First-principles data

formula & case & functional & remark & segregation energy from a substitutional site in bulk CuAl2 (negative if bound) (most stable site) [eV] \\
\hline
S substituting on the Al site at the (211) twin interface in the θ phase CuAl2 & one solute atom per 0.74 nm² & r²SCAN & not checked against measurements; the solute relaxes over 1 Å off that site & -0.37 \\